formula  functional  remark  work function of the separated electrode [eV]  work of separation with slabs frozen at the interface geometry [J/m2]
crystalline AuNi–amorphous ZrO2 interface, interfacial oxygen 2 nm⁻²  DFT-r2SCAN  a learned potential made the glass  5.603  1.973
crystalline MoAlN2–amorphous HfSiO4 interface, interfacial oxygen 2 nm⁻²  DFT-r2SCAN  a learned potential made the glass  4.475  2.441